Computed values

PBEsol predicts that rhombohedral ordered Mg0.5Zn0.5O (R-3m) (+2% axial strain along [1-100] at fixed cross-section) has a mean nearest-neighbour distance of 2.120 Å, a shortest center-to-vertex distance in the O coordination polyhedron of 2.111 Å and a first-shell O bond distance (max.) of 2.171 Å.

PBEsol gives monoclinic ordered MgIn0.5Al1.5O4 (Cm) ((100) plane strained biaxially by -1.6%) a theoretical smallest direct gap of 3.240 eV.

PBE gives monoclinic HfV2MoN4 (P2/m) ((001) plane strained biaxially by -2.4%) a first-shell V bond distance (max.) of 2.179 Å and an out-of-plane strain ε_⊥ for the (001) orientation of 1.149 %.

r2SCAN gives monoclinic Nb2TiWO8 (Cm) a volume per atom of 12.7 Å^3/atom.

PBEsol predicts that trigonal In3Ga2AlN6 (P3m1) has a harmonic mean of the directional hole effective masses of 0.247 m_0.

r2SCAN gives ThCr2Si2-type KNi2Se2 an electronic DOS in a window of about ±0.2 eV centered on the Fermi energy of 1.101 states/eV per atom.

HSE06@PBE gives Li7NbO6 (R3) (-2% biaxial strain in the (0001) plane) a theoretical energy band gap of 5.88 eV.

PBE predicts that BaSrTiSnO6 (P4/nmm) (remark: doubtful: the cells may differ in a second way, such as a distortion that only some of them made, so their differences needn't come from the stated change) has a total energy with respect to the I-4-ordered phase of -4.996 meV per atom.

vdW-DF predicts that orthorhombic LiAgGeO3 (Pmm2) (remark: doubtful: it includes the strain energy of another functional's geometry) has a formation enthalpy of -1.35 eV atom⁻¹.

CHGNet 0.3.0 (machine-learned potential) gives orthorhombic Ag2CuSn (Pmn21) a volume per atom of 17.8 Å^3/atom.

PBEsol gives orthorhombic CoNiSi2 (Pmm2) ([001]–[010] shear strain: +3%) a total magnetic moment per atom of 0.06 μ_B/atom.

EAM (force field) gives Fe6CoPd (Amm2) a Voigt–Reuss–Hill shear modulus of 73.10 GPa, an isotropic Young's modulus in the Voigt–Reuss–Hill (VRH) scheme of 193.3 GPa, a Poisson's ratio (Voigt–Reuss–Hill average) of 0.322, a v_L (polycrystal) of 5.660 km s⁻¹, a v_t (polycrystal) of 2.898 km s⁻¹ and a Debye temperature derived from elastic moduli of 423.0 K.

PBE+U gives RbBe3NiF9 (P-6c2) a formation enthalpy of -3.27 eV atom⁻¹.

rev-vdW-DF2 gives VSn3S7Se (P3m1) (-2% biaxial strain in the (0001) plane) a volume per atom of 21.6 Å^3/atom.

MACE-MPA-0 (machine-learned potential) predicts that tetragonal Sr2TiSnO6 (P4/mmm) has a volume per atom of 13.0 Å^3/atom.

rVV10 predicts that tetragonal PdCo2GeSi2 (P4mm) (pressure: 4 GPa) (remark: doubtful) has an electronic DOS in a window of about ±0.4 eV centered on the Fermi energy of 0.622 states/eV per atom and a spin polarization ratio near the Fermi energy of -20.43 %.

optB86b-vdW predicts that fluorite-type PtSn2 (Fm-3m) has a formation enthalpy of -0.47 eV atom⁻¹.

HSE06 gives Ge2SbAlS5 (P3m1) a theoretical energy band gap of 0.68 eV.

PBEsol predicts that SnGe5Si2 (P3m1) (P3m1 order with 30% unlike pairs) has a volume per atom of 23.5 Å^3/atom.

PBE gives TiAgAl2 (P4/mmm) (at 4.5 GPa) a min. optical phonon freq. at Γ (imag. as negative) of 154.2 cm^-1.

optB88-vdW predicts that orthorhombic HfTaN (Pmn21) (Pmn21 ordered phase, 42% dissimilar pairs) has an electronic DOS in a window of about ±0.4 eV centered on the Fermi energy of 0.389 states/eV per atom.

PBEsol gives Ge2Y2Te5 (P-3m1) (remark: doubtful: it includes the strain energy of another functional's geometry) a formation enthalpy of -0.74 eV atom⁻¹.

mBJ predicts that rhombohedral RuFe3Si4 (R3) (remark: doubtful: the gap is so narrow that the bands may be inverted) has a CBM effective mass of 2.33 m_0.

PBEsol predicts that a nanosheet of GeSb2SeTe3 (biaxial in-plane strain ε = +4%) has a strain-induced change in total energy of 22.33 meV per atom and an avg. in-plane σ_2D (tension > 0) of 3.938 N/m.

PET-OMAD-S (machine-learned potential) gives hexagonal ordered W0.5Mo0.5Ru3 (P-6m2) (ε_[1-100] = -2.25%, uniaxial) a strain-induced change in total energy of 8.308 meV per atom and an applied uniaxial stress (σ > 0 for tension) of -8.899 GPa.

PBE gives tetragonal CuS (P42/mmc) (pressure: 10 GPa) a min. optical phonon freq. at Γ (imag. as negative) of 124.0 cm^-1.

MACE-MPA-0 (machine-learned potential) gives monoclinic LuScTa2O8 (C2) ((001) plane strained biaxially by -1%) a strain-induced change in total energy of 1.770 meV per atom and a mean in-plane normal stress in the tension-positive convention of -2.453 GPa.

PBE predicts that Li4CSe6O (P31m) (on the lattice of Li4CS6O) has a theoretical energy band gap of 0.00 eV.

PBE gives LuNi9Hg2 (P4/mbm) a formation enthalpy of -0.09 eV atom⁻¹.

PBE+D3(BJ) predicts that HfTiS4 (P2/m) (at 2 GPa) has a first-shell Ti bond distance (max.) of 2.427 Å and a ΔV/V_0 of -4.507 %.

AM05 gives hexagonal BaAlGaO3Br2 (P-62c) a theoretical energy band gap of 2.69 eV.

LDA predicts that hexagonal ordered Si0.5Ge0.5 (P63/mmc) has a formation enthalpy of 0.29 eV atom⁻¹.